Calculated properties

| formula | symmetry | case | theory | remark | result |
|---|---|---|---|---|---|
| WI2(a) → WI(a) + I(a) on the W(110) facet | - | - | harmonic transition-state theory on RPBE//rev-vdW-DF2 | a pose with a barely broken bond is lower; a lower minimum than the products' lies just after the saddle; the path may not begin at the reactant's pose | log10 of the backward rate constant in s⁻¹ (300 °C, per site at unit coverages) 7.4 |
| amorphous In-Zn oxide (In:Zn = 1:5) | - | Zn atom (bonded to 4 O; 3.51 Å from the defect) at an O vacancy holding one H (charge -1; as H on metal; the missing O was bonded to 4 Zn; nearest metals Zn at 1.8 Å, Zn at 1.9 Å, Zn at 2.2 Å, Zn at 2.8 Å and Zn at 3.4 Å) | DFT (r2SCAN) | such values missed their lab check; a learned potential made the glass; it may ionize in a larger cell; metals trap two of the electrons, and in HSE06 such forms are almost never as stable as charge +1 | quadrupole coupling C_Q of ⁶⁷Zn 15.3 MHz; field-gradient asymmetry η 0.39 |
| a-In–Ga–Zn–O with cation ratio In:Ga:Zn = 1:3:2 | - | O atom (neighbours In at 2.11 Å (which has 5 O), Ga at 2.12 Å (5 O), Zn at 2.18 Å (5 O), In at 2.24 Å (3 O); 2.36 Å from the defect) at an O vacancy holding one H (charge -1; as H on metal; the missing O was bonded to 2 In, 1 Ga and 1 Zn; nearest metals In at 2.0 Å, In at 2.2 Å, Ga at 2.2 Å, Zn at 2.3 Å and Ga at 3.5 Å) | HSE06 ΔSCF on r2SCAN geometries | not checked against measurements; a learned potential made the glass; metals trap two of the electrons, and in HSE06 such forms are almost never as stable as charge +1; without the cell's charged background, about 0.2 eV higher per unit of positive charge | core-level O 1s binding-energy shift (relative to its element's mean in the defect-free film) -1.11 eV |
| fluorinated hexagonal wurtzite (P6_3mc) ZnO(10-10) with 11.9 F/nm² | - | ligand transfer F* + TiCl4 → Cl* + TiFCl3, which hands Cl to a top Zn atom (originally bonded to 4 F and 1 O), lateral cell area of 1.34 nm² | RPBE//r2SCAN+rVV10 | r2SCAN+rVV10 missed its lab check on barriers; a higher saddle may lie on the way; a ligand has nearly transferred in the adsorbed state; a lower path may exist; includes a rearrangement after desorption; the barrier may be largely the molecule's release from another site; the saddle covers only part of the step; the surface is metastable, as it has a lower form | overall barrier (largest rise from any state to a later one, desorption included) 1.25 eV |
| cuprous oxide (Cu2O) | #224 | interstitial In diffusion, path: the lowest for long-range travel, charge +1 | DFT (r2SCAN) | a rival form or path lies close; not checked against measurements | lowest principal value of the saddle's elastic dipole less the ground state's orientation average (positive if it expands the crystal) -10.3 eV; middle principal value of the saddle's elastic dipole less the ground state's orientation average (positive if it expands the crystal) -9.6 eV; highest principal value of the saddle's elastic dipole less the ground state's orientation average (positive if it expands the crystal) -2.7 eV |
| a-Ta2O5 (4.7 OH/nm²) | - | reaction AcOH → OAc* + H* (by O-H scission; AcOH = acetic acid), lateral cell area: 1.27 nm² | ωB97M-V//r2SCAN+rVV10 | r2SCAN+rVV10 missed its lab check on barriers; one patch of a glass that a learned potential made; the slab has a lower form | activation barrier (from the adsorbed state) 0.44 eV; transition-state energy (relative to the separated reactants) -1.10 eV |
| gas-phase electron-impact dissociative ionization e + NbFCl2 → NbFCl⁺ + Cl + 2e | - | - | ωB97M-V//ωB97X-D3(BJ) | not checked against measurements | thermochemical threshold energy at 0 K 12.41 eV |
| low-density a-InGaZnO4 (ρ = 4.75 g/cm³) | - | O atom (bonded to 1 In, 1 Ga and 1 Zn; 3.73 Å from the defect) at interstitial H (charge +1; as a hydroxyl; nearest metals Ga at 2.2 Å, Zn at 2.3 Å, Zn at 2.4 Å, In at 3.1 Å and Ga at 3.1 Å) | DFT (r2SCAN) | such values missed their lab check; a learned potential made the glass; includes a lasting rearrangement of the glass | quadrupole coupling C_Q of ¹⁷O 5.75 MHz; field-gradient asymmetry η 0.30 |
| α-quartz SiO2(0001) with 9.7 geminal OH groups per nm² | - | etch step (*O)2Si(OH)2 + SF4(g) → (*O)2SiF(OH) + SF3(OH)(g) (SF4 replacing OH), lateral cell area of 1.44 nm² | transition-state theory on ωB97M-V//r2SCAN+rVV10 with a CCSD(T) cluster correction | r2SCAN+rVV10 missed its lab check on barriers | log10 of the rate of crossing the barrier in s⁻¹ (from the gas at 1 Torr, per free site, 25 °C) -13.5; log10 of the rate of crossing the barrier in s⁻¹ (from the gas at 1 Torr, per free site, 250 °C) -7.6; log10 of the rate of crossing the barrier in s⁻¹ (from the gas at 1 Torr, per free site, 600 °C) -4.3; log10 of the rate constant of crossing the barrier in s⁻¹ (from the adsorbed state, 25 °C) -6.4; log10 of the rate constant of crossing the barrier in s⁻¹ (from the adsorbed state, 250 °C) 1.0; log10 of the rate constant of crossing the barrier in s⁻¹ (from the adsorbed state, 600 °C) 5.0 |
| Ga vacancy near the interface of Al2O3 on GaN(0001) | - | in GaN, 3.4 Å from interface 1 (GaN (0001), Ga face, against Al2O3), 4 N neighbours | HISS | one site in one model; a metastable level in HSE06; the same calculation in HSE06 missed its lab check | transition level above valence band of GaN (0/-1) 2.03 eV; transition level above valence band of GaN (-1/-2) 2.28 eV |
| neutral Kr atom interacting with a neutral Sr atom in vacuum | - | lowest potential curve found, separated-atom asymptote set to zero | scalar-relativistic Hartree-Fock | not checked against measurements | interaction energy (0.7 Å apart) 693.1 eV; interaction energy (0.8 Å apart) 439.3 eV; interaction energy (0.9 Å apart) 294.1 eV; interaction energy (1 Å apart) 202.2 eV; interaction energy (1.1 Å apart) 141.0 eV; interaction energy (1.2 Å apart) 100.6 eV |
| HZO (HfZrO4) | #4 | Ge on the Hf site (Ge_{Hf}), alloy with an ordered atomic arrangement | r2SCAN with HSE06 band edges | - | lowest stable charge -2 e |
| HfS2 (top)/H-MoTe2 (bottom) bilayer with antiparallel alignment and AbA AcB stacking | - | stacking written from the bottom layer up, anion sites capitalized, lattice mismatch fully accommodated by strain | optB86b-vdW | not checked against measurements; rough, as the gap is nearly or fully closed | electrostatic potential step (vacuum above minus below) -309.9 mV |
| monoclinic hafnium oxide | #14 | F on the O site (F_{O}), charge 0, spin 1/2, on the O site with 3 Hf at a mean 2.08 Å, about C1 symmetry, nucleus: Hf with 7 O at 2.07 to 2.25 Å, 3.2 Å from the atom with the most spin | hybrid DFT (HSE06) | - | net spin on the atom (in its Voronoi cell) 0.158 electrons; net s spin on the atom (in its PAW sphere) 0.001 electrons; net p spin on the atom (in its PAW sphere) 0.002 electrons; net d spin on the atom (in its PAW sphere) 0.131 electrons |
| AlCp adsorbed on Al/Sc-terminated Al3Sc(111) | - | - | rev-vdW-DF2 | this method missed its lab check | formation energy (against AlCp(g)) -1.71 eV; formation energy (against Al(s), CH4(g) and H2(g)) 5.01 eV |
| hydrogenated amorphous SiCN with 39 atomic percent hydrogen (simulated as Si36N22C28H54) | - | reaction Si-N + H2S → Si-SH + H-N of one molecule with one Si-N bond, at one 1.79 Å bond picked for a low product, with the attacked Si bonded to 4 N, and the leaving N to 3 Si at angles of 112° and 127° to the bond, at the transition state | r2SCAN+rVV10 | the glass is a bond-switching model | imaginary wavenumber with the rest of the glass held still 1261 cm-1; distance from the attacked Si to the leaving N 1.94 Å; distance from the attacked Si to the molecule's S 2.38 Å; distance from the molecule's S to the transferred H 1.67 Å; distance from the leaving N to the transferred H 1.38 Å |
| OH-containing amorphous SiO2 (OH/Si molar ratio 1/6, cell composition Si36O75H6) | - | one CO molecule, site of lowest insertion energy in one supercell, nearest atom of the unperturbed glass 3.06 Å from its center, tightest contact C–H 2.16 Å, thermal motion neglected | r2SCAN+rVV10 | the glass is a bond-switching model | harmonic wavenumber of the guest with the glass held still (highest mode) 2200 cm-1; harmonic wavenumber of the guest with the glass held still (2nd highest mode) 200 cm-1; harmonic wavenumber of the guest with the glass held still (3rd highest mode) 160 cm-1; harmonic wavenumber of the guest with the glass held still (4th highest mode) 100 cm-1; harmonic wavenumber of the guest with the glass held still (5th highest mode) 100 cm-1; harmonic wavenumber of the guest with the glass held still (6th highest mode) 80 cm-1 |
| r-TiO2 (rutile phase) | - | (101) film at +1% biaxial strain, space group P1, the ideal rutile cell's axes | r2SCAN+rVV10 | this method missed its lab check; its symmetry isn't settled; r2SCAN+rVV10 missed a lab check of how strain shifts anatase's soft mode; undoped rutile TiO2 comes out much too soft | soft-mode frequency along a 87 cm-1; soft-mode frequency along b 79 cm-1; soft-mode frequency along c 87 cm-1; soft-mode share of the ionic permittivity along a 0.43; soft-mode share of the ionic permittivity along b 0.11; soft-mode share of the ionic permittivity along c 0.62 |
| gas-phase reaction Cu(dmap)2 + HF → CuF(dmap) + Hdmap | - | dmap: 1-dimethylamino-2-propoxo | ωB97M-V//PBE0-D3(BJ) | not checked against measurements | reaction enthalpy at 298 K 46.9 kJ/mol; Gibbs energy of reaction at 298 K and 1 bar 25 kJ/mol; Gibbs energy of reaction at 500 K and 1 bar 9 kJ/mol; Gibbs energy of reaction at 700 K and 1 bar -5 kJ/mol |
| interstitial H near the interface of amorphous Al2O3 on amorphous InGaZnO4 | - | 6.5 Å into the amorphous InGaZnO4 from interface 2, bonded to 1 O at charge +1, bonded to 2 Zn at charge -1 | DFT (r2SCAN) | one site in one model; shallow levels aren't counted | stable charge across the gap of amorphous InGaZnO4 1 e |
| a-InGaO (In:Ga = 2:1) | - | O atom (neighbours In at 2.14 Å (which has 7 O), In at 2.15 Å (5 O), In at 2.21 Å (6 O), In at 2.41 Å (6 O); 2.91 Å from the defect) at an O vacancy holding two H (charge 0; as two H on metals; the missing O was bonded to 4 In; nearest metals In at 2.1 Å, In at 2.2 Å, In at 2.6 Å, In at 2.6 Å and In at 3.5 Å) | DFT (r2SCAN) | such values missed their lab check; a learned potential made the glass | quadrupole coupling C_Q of ¹⁷O 3.89 MHz; field-gradient asymmetry η 0.34 |
| a-In–Ga–Zn–O with cation ratio In:Ga:Zn = 2:1:1 | - | H atom (of a hydroxyl; nearest O at 0.967 and 2.44 Å; its O has Zn at 2.01 Å (which has 4 O), In at 2.22 Å (6 O), In at 2.37 Å (7 O)) at interstitial H (charge +1; as a hydroxyl; nearest metals Zn at 2.3 Å, In at 2.6 Å, In at 2.7 Å, In at 2.9 Å and In at 2.9 Å) | LAK on r2SCAN geometries | such values missed their lab check, which had only other elements; a learned potential made the glass | quadrupole coupling C_Q of ²H 0.300 MHz; field-gradient asymmetry η 0.03 |
| gas-phase reaction SiH3(NsBu2) + HF → SiH2F(NsBu2) + H2 | - | - | ωB97M-V//PBE0-D3(BJ) | - | reaction enthalpy at 298 K -146.3 kJ/mol; Gibbs energy of reaction at 298 K and 1 bar -136 kJ/mol; Gibbs energy of reaction at 500 K and 1 bar -130 kJ/mol; Gibbs energy of reaction at 700 K and 1 bar -124 kJ/mol |
| gas-phase dissociative ionization e⁻ + GeMe3(OMe) → GeMe3⁺ + OCH3 + 2 e⁻ | - | - | ωB97M-V//ωB97X-D3(BJ) | not checked against measurements | thermochemical threshold energy at 0 K 10.20 eV |